WSSe, isolated sheet, in-plane εxx = εyy = +1.6% by PBE (remark: doubtful) -> ionization energy 5.74 eV
NiAg2 in I4/mmm by PBEsol -> mean Fermi speed 4.640 10⁵ m/s, polarization-averaged intraband plasma energy 5.660 eV, ωp (basal plane) 5.794 eV, unscreened plasma frequency along c 5.382 eV, direction-averaged ρλ 8.554 10⁻¹⁶ Ω m², ρλ perpendicular to the c-axis 7.683 10⁻¹⁶ Ω m²
trigonal Zn₆SSe₃Te₂ in P3m1 by optB88-vdW -> enthalpy of formation -0.62 eV/atom
Hf3Ti3C4 in P3m1, at 16 GPa by r2SCAN -> length of lattice vector a 3.101 angstrom, cell length c 15.19 angstrom, ρ 9.543 g/cm^3, mean NN distance 2.121 angstrom, shortest center-to-vertex distance in the Hf coordination polyhedron 2.153 angstrom, first-shell Hf bond distance (max.) 2.276 angstrom
tetragonal ZnGeS₂ in P4/nmm, at 2 GPa by LDA -> DOS near EF (about ±0.2 eV) 0.250 states/eV per atom
cubic columbium carbide in F4̄3m, +0.75% [111] uniaxial strain by PET-OMat-S (machine-learned potential) -> strain energy 0.514 meV/atom, uniaxial tensile stress (negative in compression) 1.416 GPa
trigonal CuAuGe₂ in P3̄m1 by PBE -> length of lattice vector a 3.966 angstrom, cell length c 5.267 angstrom, ρ 9.392 g/cm^3, mean NN distance 2.579 angstrom, shortest center-to-vertex distance in the Ge coordination polyhedron 2.561 angstrom, first-shell Ge bond distance (max.) 2.730 angstrom
cubic NbTi₃N₄ in Pm3̄m by SevenNet-l3i5 (machine-learned potential) -> VRH shear modulus G 122.3 GPa, polycrystalline Young's modulus (Hill) 323.1 GPa, elastic stiffness constant C11 533.0 GPa, elastic stiffness constant C12 184.4 GPa, elastic stiffness constant C44 96.20 GPa, ν (Hill average) 0.321